Simulation summary

When cubic KTaO₃ ((001) plane strained biaxially by -1.2%) is calculated with r2SCAN meta-GGA (remark: doubtful), the hole mass (harmonic mean over directions) is 1.448 m_e.

We ran PBEsol+D3(BJ) on AlBPSb [P3m1] (pressure: 6 GPa) and found that its hole mass (harmonic mean over directions) is 0.297 m_e.